[MACE-MPA-0 (machine-learned potential)] W3PtS6Se2 (P3m1, trigonal) (remark: doubtful: it includes the strain energy of another functional's geometry): formation energy = -0.4 eV/atom
[PET-OMat-S (machine-learned potential)] CrTaNbN3 (P3m1, trigonal): formation energy = -0.8 eV/atom